Calculated properties

formula & space group & system & method & remark & result & lab value \\
\hline
TiGeSi & #22 & uniaxial strain ε = +1.5% along [001] & PBE & doubtful & energy difference ΔE with respect to the unstrained lattice 3.470 meV per atom & - \\
ordered Hf$_{0.25}$Zr$_{0.5}$Ti$_{0.25}$Si & #25 & P = 9 GPa & r²SCAN & doubtful: the cell's symmetry or starting geometry may have kept it from a lower structure & unit cell dimension a 3.775 Å; lattice parameter b 7.635 Å; unit-cell parameter c 4.410 Å; ρ$_{calc}$ 6.808 g cm⁻³; mean distance to the closest neighbouring atom 2.671 Å; shortest bond length from Hf to its first coordination sphere 2.722 Å & - \\
rock salt magnesium sulfide & - & - & r²SCAN & doubtful: the result may have an error that comes from the set-up or the analysis & CBM effective mass 0.36 m0 & - \\
orthorhombic tridymite (silica) & #20 & - & PBEsol & - & CBM effective mass 0.54 m0 & SiO2 (amorphous): electron mass = 0.5 m_e (film, tunnelling effective mass, thermally grown thin oxide, Fowler-Nordheim tunnelling) \\
WHfS3Te & P3m1 & - & r²SCAN+D3(BJ) & - & ρ$_{calc}$ 7.444 g cm⁻³; mean distance to the closest neighbouring atom 2.527 Å; unit cell dimension a 3.487 Å; unit-cell parameter c 12.42 Å; average distance from the Hf site to its 3 nearest neighbors 2.470 Å & - \\
MgY$_2$NiLi & #65 & - & PBEsol & - & theoretical E$_g$ 0.0 eV & - \\
In2Ga5P7 & R3m & - & PET-OMAD-S+D3(BJ) (machine-learned potential) & - & volume per atom 21 Å^3/atom & - \\
NaScTe$_2$ & #140 & - & PBEsol & - & reciprocal of the direction-averaged inverse hole effective mass 0.530 m0 & - \\
zinc metasilicate & #8 & uniaxial strain ε = -1% along [001] & PBE+D3 & - & CBM effective mass 0.32 m0 & - \\
PdPt3Ge2Si2 & Pm & +2.4% biaxial strain in the (001) plane, other dimensions held & MACE-MPA-0 (machine-learned potential) & - & energy difference ΔE with respect to the unstrained lattice 17.07 meV per atom; mean in-plane stress (negative in compression) 6.625 GPa & - \\
ordered TlCl$_{0.5}$Br$_{0.5}$ & #99 & - & LDA & - & elastic stiffness constant C$_{13}$ 31.98 GPa; elastic stiffness constant C$_{33}$ 59.67 GPa; elastic stiffness constant C$_{44}$ 17.62 GPa; VRH Poisson's ratio 0.328; longitudinal wave velocity of the polycrystalline aggregate 2.764 km s⁻¹; transverse elastic wave velocity in the polycrystal 1.400 km s⁻¹ & - \\
Zr3VO8 & Pm-3m & at 4 GPa & HSE06 & - & theoretical E$_g$ 0.0 eV & - \\